An As atom (bonded to 1 Ga at 2.52 Å and 2 In at 2.59 to 2.63 Å; 2.7 Å from the defect's centre; 1.9 Å into the In0.5Ga0.5As from the interface) at a Ga dangling bond (backed by two As and one O) with Si in place of the Ga (charge 0; 0.2 Å into the In0.5Ga0.5As from the interface) in a stack of Al2O3/In0.5Ga0.5As(001) stack (cation-terminated substrate) was studied in HSE06 ΔSCF (remark: atoms' shifts narrowly missed their lab check; one small model of the interface; the alloy is an ordered stand-in), where its ΔBE (As 3d, same atom, with defect minus without) equals -0.13 eV. Within r2SCAN ΔSCF, a complex of a Mg-for-Ga substitution and a vacant Ga site in GaAs (gallium arsenide) (charge -2, atom: As with 3 Ga at 2.41 to 2.43 Å, 2.3 Å from the defect) (remark: such values missed their lab check; one k-point can split like atoms by about 0.3 eV) is found to have a ΔEB(As 3d) relative to the perfect crystal of -1.18 eV, an initial-state As 3d binding-energy shift with respect to the pristine crystal of -1.16 eV and a final-state contribution to the As 3d core-level shift relative to the perfect crystal of -0.02 eV. Within r2SCAN ΔSCF, a complex of a Si-for-B substitution and a vacant B site in cubic boron arsenide (space group F-43m) (charge -2, atom: As with 2 B at 2.08 Å and 1 Si at 2.26 Å, 1.8 Å from the defect) (remark: such values missed their lab check; one k-point can split like atoms by about 0.3 eV) is found to have a ΔEB(As 3d) relative to the perfect crystal of -1.79 eV, an initial-state As 3d binding-energy shift with respect to the pristine crystal of -1.71 eV and a final-state contribution to the As 3d core-level shift relative to the perfect crystal of -0.08 eV.